First-principles data

[PBEsol on HSE06 geometries] ferroelectric orthorhombic hafnium dioxide, tantalum atom occupying a hafnium lattice site adjacent to a nitrogen atom occupying an oxygen lattice site, charge +1, spin 1/2, on the O site with 3 Hf at a mean 2.10 Å, about C1 symmetry, nucleus: O with 1 Ta at 2.07 Å and 2 Hf at 2.08 to 2.18 Å, 2.63 Å from the atom with the most spin (remark: the electron may be partly the host's own): ¹⁷O Fermi contact term = -5.46 MHz, anisotropic ¹⁷O hyperfine coupling constant b (A∥ = a + 2b) = -8.46 MHz, electric quadrupole interaction constant eQV_zz/h of O-17 = 1.52 MHz, net unpaired spin inside the atomic Voronoi polyhedron = 0.051 electrons
[HSE06 ΔSCF on r²SCAN+rVV10 geometries] α-quartz SiO2(0001) with 9.7 geminal silanols per nm², N atom (in C6H20AlN3; bonded to H, 2 C and Al; donating an H bond to O; N-C 1.48 to 1.49 Å, N-Al 1.98 Å) of reacted Al(NMe2)3 (turned into C6H20AlN3 (with H2 from the slab, on O)), coverage 0.70 per nm² (remark: not checked against measurements; other products may be lower): shift in nitrogen 1s binding energy from that of N bonded to 2 C and Al in vapor-phase tris(dimethylamino)aluminum (TDMAA) = 3.77 eV